Simulation summary

Calculations on tetragonal Ca3MgAg2 (#123) with DFT-r2SCAN yield a density of states within about 0.4 eV of the Fermi level of 0.696 states/eV per atom.
Calculations on rhombohedral Y2SH4 (#166) with TM yield a formation energy of -1.17 eV per atom.
Calculations on tetragonal CdPt5Sb (#123) with HSE12 yield a computed band gap of 0.00 eV.
With DFT-PBEsol, we obtain for GeSi3O8 (C2/m) (remark: without LO-TO splitting) a highest zone-center phonon frequency of 898 cm⁻¹.
With PBEsol0, we obtain for stannite-type Cu2ZnGeSe4 (under uniaxial strain of -3.6% in the [100] direction) a computed band gap of 1.52 eV. Experimentally, unstrained Cu2ZnGeSe4 (phase not stated) has a band gap of 1.63 eV (direct).
Calculations on tetragonal In2YSi2 (#139) (at the lattice parameters of Mg2YSi2) with vdW-DF2 yield a density of states within about 0.2 eV of the Fermi level of 0.520 states/eV per atom.
With PET-MAD-S 1.6 (machine-learned potential), we obtain for rhombohedral MgGeN2 (#160) a lowest optical phonon at the zone centre (negative if imaginary) of 171.7 cm⁻¹, a mean lattice thermal conductivity at 300 K of 53.36 W/(m K), a lattice thermal conductivity across the c axis at 300 K of 58.55 W/(m K), a lattice thermal conductivity along the c axis at 300 K of 42.98 W/(m K) and a mean lattice thermal conductivity at 300 K with a single isotope of each element of 60.64 W/(m K).
Calculations on tetragonal SiO2 (#141) with DFT-PBEsol yield an elastic constant C33 of 354.3 GPa, an elastic constant C44 of 162.6 GPa, a Poisson's ratio (Hill average) of 0.230, a longitudinal speed of sound in a polycrystal of 10.75 km/s, a transverse speed of sound in a polycrystal of 6.365 km/s and an elastic Debye temperature of 1023 K. Experiment gives SiO2 (amorphous) a transverse speed of sound of 3.76 km/s and a Debye temperature of 499.3 K (298 K, from elastic constants, resonance). Experiment gives SiO2 (amorphous, fused quartz) a longitudinal speed of sound of 5.96 km/s. Experiment gives SiO2 (amorphous, vitreous) a Poisson's ratio of 0.17 (298 K).
Calculations on triclinic BeAg2GeTe3Se (#1) (-1.5% isotropic strain within the (001) plane) with DD-RSH-CAM yield a computed band gap of 1.33 eV.
With DFT-HSE06, we obtain for orthorhombic SnTe (#62) (-3% isotropic strain within the (100) plane) a density of states within about 0.2 eV of the Fermi level of 0.044 states/eV per atom.
Calculations on Ti6MoWCo4 (I4/mmm) with PET-OMat-S (machine-learned potential) yield a volume of 14.1 Å³ per atom.
With DFT-PBEsol, we obtain for SrPbMo2O8 (I-4) a mean electron effective mass of 1.67 electron masses.
Calculations on orthorhombic BaSr3Co2Pd2N2 (#69) (+0.5% isotropic strain within the (010) plane) with DFT-PBEsol yield a density of states within about 0.2 eV of the Fermi level of 0.435 states/eV per atom, an energy relative to the unstrained cell of 0.671 meV/atom and a mean in-plane stress, positive in tension of 1.038 GPa.
With DFT-HSE06, we obtain for tetragonal Pd2InAl (#123) (remark: doubtful) a mean Fermi velocity of 9.880 10⁵ m/s.
With DFT-r2SCAN, we obtain for tetragonal Cs4Sr4AsPBi2 (#107) (remark: without LO-TO splitting) a highest zone-center phonon frequency of 186 cm⁻¹.
With DFT (LDA), we obtain for monoclinic In2Ga2AsP2Sb (#3) (-2% isotropic strain within the (100) plane) an energy relative to the unstrained cell of 6.241 meV/atom and a mean in-plane stress, positive in tension of -2.061 GPa.